DFT results

[r2SCAN+rVV10] Ba3Te2S [P-3m1], at 600 K: lattice thermal conductivity = 1.6 W/(m K), isotopically pure lattice thermal conductivity = 1.6 W/(m K), lattice thermal conductivity in 100 nm grains = 1.3 W/(m K), lattice thermal diffusivity = 1.5 mm²/s, isochoric heat capacity = 1.05 MJ/(m³ K), heat capacity weighted anharmonic linewidth percent of frequency = 4.3
[r²SCAN] orthorhombic cordierite Al4Mg2Si5O18 (remark: without LO-TO splitting): highest zone-center phonon frequency = 1200 cm-1
[r2SCAN+rVV10] rock-salt ScSb [Fm-3m, #225]: highest phonon frequency = 247 cm-1, mean phonon frequency = 154 cm-1, Debye temperature of the mean phonon frequency = 296 K, widest phonon gap = 25 cm-1, zero point energy = 28.7 meV/atom, isochoric specific heat at 298 K = 0.284 J/(g K)
[r²SCAN] Ca9O2F14 [P-3, #147]: highest polar longitudinal frequency = 569 cm-1
[r²SCAN] CdBeSi2P4 [I-4, #82], at T = 600 K: median free path (heat carriers) = 83 nm, median speed (heat carriers) = 3.2 km/s, median lifetime (heat carriers) = 27 ps
[HSE06+SOC] K2Cd2O3 (potassium cadmium oxide) [P21/c, #14], holes: Seebeck coefficient at 900 K (doping 1e+18 per cm³) = 769 μV/K, Seebeck coefficient at 900 K (doping 1e+19 per cm³) = 571 μV/K, Seebeck coefficient at 900 K (doping 1e+20 per cm³) = 374 μV/K, Seebeck coefficient at 900 K (doping 1e+21 per cm³) = 189 μV/K
[r²SCAN] Ba2AuScO4 [P4/mmm], at 300 K: lattice thermal conductivity within one 100 nm grain (a) = 2.8 W/(m K), lattice thermal conductivity within one 100 nm grain (b) = 2.8 W/(m K), lattice thermal conductivity within one 100 nm grain (c) = 2.9 W/(m K)
[r2SCAN+SOC] MgZnSe2 (magnesium zinc selenide) [I-42d, #122], holes: highest power factor over relaxation time (300 K) = 8.5 ×10¹⁰ W/(m K² s), highest power factor over relaxation time (600 K) = 28 ×10¹⁰ W/(m K² s), highest power factor over relaxation time (900 K) = 52 ×10¹⁰ W/(m K² s)
[r²SCAN] Ga2SiS [I-42d, #122]: highest phonon frequency = 418 cm-1, highest longitudinal phonon frequency at gamma = 418 cm-1, mean phonon frequency = 224 cm-1, Debye temperature of the mean phonon frequency = 430 K, widest phonon gap = 59 cm-1, zero point energy = 41.7 meV/atom
[r²SCAN] RbLaSiC4N8 [I-4, #82] (remark: without LO-TO splitting): highest zone-center phonon frequency = 2192 cm-1
[r2SCAN+SOC] Ba2SrCa3Te6 (barium strontium calcium telluride) [C2/m, #12], holes: Seebeck coefficient at 300 K (doping 1e+18 per cm³) = 443 μV/K, Seebeck coefficient at 300 K (doping 1e+19 per cm³) = 256 μV/K, Seebeck coefficient at 300 K (doping 1e+20 per cm³) = 104 μV/K, Seebeck coefficient at 300 K (doping 1e+21 per cm³) = 27 μV/K
[r²SCAN] monoclinic WZnO4: Frohlich coupling (hole) = 3.0, Frohlich coupling (electron) = 2.6
[r²SCAN] TiRhPdCu intermetallic [Pmmm, #47]: plasma energy (a) = 2.4 eV, plasma energy (b) = 2.7 eV, plasma energy (c) = 3.1 eV
[r2SCAN+rVV10] K2Pd3Se4 [Fddd], at 300 K: lattice thermal conductivity (a) = 1.5 W/(m K), lattice thermal conductivity (b) = 1.5 W/(m K), lattice thermal conductivity (c) = 0.44 W/(m K)
[r²SCAN] delta-Ni2Si, at T = 300 K (remark: metallic, and in good metals electrons carry most of the heat; the lattice part leaves out scattering by electrons, so may be too high): electronic thermal conductivity by Wiedemann Franz at 300 K = 40 W/(m K), lattice thermal conductivity = 4.6 W/(m K), isotopically pure lattice thermal conductivity = 4.7 W/(m K), lattice thermal conductivity in 100 nm grains = 3.7 W/(m K), lattice thermal diffusivity = 1.3 mm²/s, isochoric heat capacity = 3.44 MJ/(m³ K), heat capacity weighted anharmonic linewidth percent of frequency = 2.3; vs experimental value: thermal conductivity = 25 W/(m K) (298 K)
[r2SCAN+rVV10 and r2SCAN] InTe (indium telluride) [P-6m2, #187]: electron Frohlich coupling = 0.193, electron polaron binding = 3.8 meV, electron polaron mass = 0.10 m_e, hole Frohlich coupling = 0.367, hole polaron binding = 7.4 meV, hole polaron mass = 0.21 m_e
[r2SCAN+SOC] wurtzite InSb [P63mc] (remark: The undoped crystal's own electrons and holes change the coefficient by 10 μV/K or more up to 10¹⁹ per cm³ at 300 K, up to 10¹⁹ at 600 K and up to 10¹⁹ at 900 K, and the second set's often at heavier doping and lower temperature too. Those values, of which some even have their sign reversed, hang on the gap, and on giving electrons and holes the same relaxation time. r2SCAN can close a real gap. HSE06 gives these bands a gap of 0.12 eV): undoped Seebeck coefficient (a, 300 K) = -72 μV/K, undoped Seebeck coefficient (a, 600 K) = -76 μV/K, undoped Seebeck coefficient (a, 900 K) = -110 μV/K, undoped Seebeck coefficient (c, 300 K) = -94 μV/K, undoped Seebeck coefficient (c, 600 K) = -96 μV/K, undoped Seebeck coefficient (c, 900 K) = -80 μV/K
[r²SCAN] SrCaF4 (strontium calcium fluoride) [P4/mmm, #123]: mean phonon frequency (Sr) = 157 cm-1, mean phonon frequency (Ca) = 213 cm-1, mean phonon frequency (F) = 260 cm-1
[r2SCAN+rVV10 and r2SCAN] CdS [R3m]: strongest Raman line = 236 cm-1, strongest Raman line percent of area = 36, strongest Raman line efficiency = 58 ×10⁻⁹ per cm per sr, total Raman efficiency = 160 ×10⁻⁹ per cm per sr, mean electronic permittivity = 5.44; vs experimental value: CdS (P63mc): electronic permittivity = 5.32
[r2SCAN+rVV10 and r2SCAN] AuAgBaGeS4 [C2, #5]: elastic constant (C11) = 86.6 GPa, elastic constant (C12) = 29.3 GPa, elastic constant (C13) = 37.6 GPa, elastic constant (C22) = 53.7 GPa, elastic constant (C23) = 28.1 GPa, elastic constant (C33) = 73.2 GPa
[r2SCAN and HSE06] Bi2YbO4Cl [P4/mmm, #123]: static dielectric constant = 21.7
[r²SCAN] KFeS2 (potassium iron sulfide) [C2/c, #15]: highest phonon frequency = 399 cm-1, highest longitudinal phonon frequency at gamma = 395 cm-1, mean phonon frequency = 188 cm-1, Debye temperature of the mean phonon frequency = 361 K, widest phonon gap = 46 cm-1, zero point energy = 35.0 meV/atom
[r2SCAN+SOC] CuInZrSe3 (copper indium zirconium selenide) [Cmcm, #63] (remark: The undoped crystal's own electrons and holes change the coefficient by 10 μV/K or more up to 10¹⁹ per cm³ at 600 K and up to 10²⁰ at 900 K, and the second set's often at heavier doping and lower temperature too. Those values hang on the gap, and on giving electrons and holes the same relaxation time. r2SCAN usually makes a gap too narrow. HSE06 gives these bands a gap of 0.78 eV): undoped carriers of each sign (300 K) = 4.5e+15 per cm³, undoped carriers of each sign (600 K) = 1.4e+18 per cm³, undoped carriers of each sign (900 K) = 1.3e+19 per cm³
[r2SCAN+U and PBEsol+U] Ruddlesden-Popper Mn2Sr3O7: strongest infrared line = 270 cm-1, strongest infrared line's intensity = 8001 km/mol, total infrared intensity = 19626 km/mol, highest polar longitudinal frequency = 688 cm-1